DFT results

Al8PAs4Sb3 (R3m), on the lattice of Ga8PAs4Sb3
functional: r2SCAN
calculated bandgap: 0.8 eV

rhombohedral SnGe12Si (R3m)
functional: r2SCAN
E_f: 0.0 eV atom⁻¹

Ni5Cu3 (Cmmm)
functional: PBEsol+SOC
mean density of states in a window of roughly ±0.2 eV centred on E_F: 1.270 states/eV per atom
maximum spin magnetic moment on a single atom: 0.429 μB
maximum on-site orbital magnetic moment (absolute value): 0.035 μB

trigonal intermetallic Ni2Cu (P-3m1), (0001) plane strained biaxially by +1.5%
functional: revTPSS
cell volume per atom: 11 Å^3/atom

FeSbO4 (I41md), spins ferromagnetic
functional: PBEsol
cell volume per atom: 11 Å^3/atom

CsCl-type TiRu
functional: rSCAN
mean density of states in a window of roughly ±0.2 eV centred on E_F: 0.241 states/eV per atom
mean Fermi speed: 6.918 10⁵ m/s

cubic intermetallic USn (Pm-3m)
functional: rVV10
remark: without LO-TO splitting
top zone-centre optical mode: 122 cm^-1

orthorhombic lead gallium niobium oxide (Pb4GaNbO8) (Cmmm), at p = 2 GPa
functional: HSE06
cell volume per atom: 14 Å^3/atom

Ag2Si3 (P63/mmc)
functional: GAM
remark: doubtful: it includes the strain energy of another functional's geometry
E_f: 0.6 eV atom⁻¹

Mg4IrPtAl2 (P-6m2)
functional: SCAN+rVV10
mean density of states in a window of roughly ±0.2 eV centred on E_F: 0.421 states/eV per atom

tetragonal intermetallic TaCoAg2Al4 (P4/mmm)
functional: LDA
cell volume per atom: 15 Å^3/atom

CrNi3 (Pmmm), +1.5% biaxial strain in the (001) plane, other dimensions held
functional: LDA
mean density of states in a window of roughly ±0.2 eV centred on E_F: 1.278 states/eV per atom
mean Fermi speed: 2.516 10⁵ m/s
maximum spin magnetic moment on a single atom: 0.001 μB
strain energy: 9.208 meV/atom
mean in-plane stress σ_∥ (positive = tensile): 9.489 GPa